Simulation summary

Task: estimate the r2SCAN molecular dynamics result for one impact of a neutral 25 eV Ne atom on Si(100)-(2×1) with F-saturated dimers (1 F on each dimer Si) (along the normal, straight-in line passing 1.31 Å from Si (z = −2.5 Å) and 0.63 Å from Si (z = −3.9 Å), z from the top, slab at 0 K, when the projectile feels its largest force) (remark: one trajectory, not a mean).
Answer: F_projectile 29.7 eV/Å, internuclear distance between the projectile and the closest Si atom 1.30 Å, projectile depth coordinate measured from the host's highest atom (positive into the solid) 2.77 Å and projectile KE 4.32 eV

Task: estimate the r2SCAN molecular dynamics result for one impact of a neutral 5 eV Cl atom on fluorinated monoclinic HfO2(-111), with 18.3 F per nm² (incident along the normal, aimed at a point 0.1 Å from the highest Hf atom, on a line that passes 0.54 Å from F 1.8 Å above the top and 0.10 Å from Hf at the top, slab at 0 K, at the moment of the greatest force on the projectile) (remark: one trajectory, not a mean).
Answer: F_projectile 8.7 eV/Å, internuclear distance between the projectile and the closest F atom 1.75 Å and projectile depth coordinate measured from the host's highest atom (positive into the solid) -3.27 Å

Q: What does r2SCAN molecular dynamics give for one impact of a neutral 25 eV Kr atom on pristine tungsten (110) surface (normal incidence, aimed 0.1 Å from the topmost W atom, impact parameters 0.10 Å to top-layer W and 1.48 Å to W lying 2.1 Å below the top, slab temperature 0 K, at maximum force on the projectile) (remark: one trajectory, not a mean)?
A: The F_projectile is 66.4 eV/Å, the internuclear distance between the projectile and the closest W atom is 1.66 Å, the projectile depth coordinate measured from the host's highest atom (positive into the solid) is -1.55 Å and the projectile KE is 1.45 eV.

Q: What does r2SCAN molecular dynamics give for one impact of a neutral 25 eV Kr atom on single layer of WSe₂ (incident along the normal, aimed at a point 0.1 Å from the highest W atom, on a line that passes 1.84 Å from Se at the top and 1.87 Å from Se at the top, slab at 0 K, at the moment of the greatest force on the projectile) (remark: one trajectory, not a mean)?
A: The F_projectile is 19.8 eV/Å, the internuclear distance between the projectile and the closest Se atom is 2.17 Å, the projectile depth coordinate measured from the host's highest atom (positive into the solid) is -0.86 Å and the projectile KE is 8.04 eV.